Simulation summary

(100)-oriented SrLaAgSe₃ surface (space group P2₁/m), 15.3 Å slab / DFT (LDA) / conduction band minimum below the vacuum level: 4.17 eV
(100)-oriented ErSF surface (space group P4/nmm), 3.7 Å slab / v2-sregTM (remark: not the ground state) / conduction band minimum below the vacuum level: 5.58 eV
TiS₂ (space group C2/m), sheet, layer count 2 / r²SCAN-L / conduction band minimum below the vacuum level: 5.76 eV
Zr₃S₂Se₄ (space group C2/m), sheet, 1L / vdW-DF / conduction band minimum below the vacuum level: 5.14 eV
Hf2SSe3 (space group P2/m), sheet, 2 layers / HSE06+D3 / conduction band minimum below the vacuum level: 4.94 eV
Si2C (space group I41/amd), (110) surface, 4.6 Å film / BLYP / conduction band minimum below the vacuum level: 4.87 eV
(101̄1)-oriented RaAs₂O₆ surface (space group P3̄1m), 7.0 Å slab / BEEF-vdW / conduction band minimum below the vacuum level: 2.92 eV
As₂Se₃, sheet / PBEsol+D3(BJ) / conduction band minimum below the vacuum level: 4.52 eV
(001)-oriented CdGa₂SnO₆ surface (space group C2/c), 8.3 Å slab / DFT-HSE06 / conduction band minimum below the vacuum level: 4.78 eV
(100)-oriented Ag₂CuInS₄ surface (space group I4̄), 5.6 Å slab / HSEsol / conduction band minimum below the vacuum level: 4.41 eV
TiSnPtS6 (space group Cm), sheet, 1 layer / DFT-HSE06 / conduction band minimum below the vacuum level: 4.99 eV
(010)-oriented CdGe₂O₅ surface (space group P1̄), 9.9 Å slab / DFT-r2SCAN / conduction band minimum below the vacuum level: 4.92 eV
ordered Hf₀.₂₅Zr₀.₇₅S₂ (space group P2/m), sheet, layer count 2 / HSE06+D3(BJ) / conduction band minimum below the vacuum level: 5.11 eV
HgTeCl, sheet / DFT-HSE06 / conduction band minimum below the vacuum level: 3.71 eV
(101̄1)-oriented Hf₃N₄ surface (space group R3̄m), 14.6 Å slab / optB88-vdW / conduction band minimum below the vacuum level: 4.33 eV
RhGaSe3 (space group P21/m), sheet, 3 layers / r²SCAN+rVV10 / conduction band minimum below the vacuum level: 4.75 eV
(001)-oriented rock salt AgCl surface, 13.6 Å slab / DFT (LDA) / conduction band minimum below the vacuum level: 5.04 eV; vs experiment: AgCl (Fm-3m): electron affinity = 3 eV
(110)-oriented Mg₂ZnN₂ surface (space group I4/mmm), 6.6 Å slab / rev-vdW-DF2 / conduction band minimum below the vacuum level: 3.67 eV
(110)-oriented Cs₂GeBr₆ surface (space group Fm3̄m), 11.3 Å slab / PBEsol+D3 / conduction band minimum below the vacuum level: 5.05 eV
(100)-oriented Cs₂PbCl₂At₂ surface (space group I4/mmm), 8.5 Å slab / HSEsol / conduction band minimum below the vacuum level: 2.58 eV
(110)-oriented Ba₂V₂O₇ surface (space group C2/m), 12.3 Å slab / DFT-PBEsol / conduction band minimum below the vacuum level: 2.39 eV
Si2GeN4 (space group P21/m), (010) surface, 4.4 Å film / DFT-HSE06 / conduction band minimum below the vacuum level: 4.82 eV
SbSeCl (space group C2/m), sheet, layer count 2 / rVV10 / conduction band minimum below the vacuum level: 5.17 eV
RhTeBr (space group C2/m), sheet, layer count 3 / TASK / conduction band minimum below the vacuum level: 4.02 eV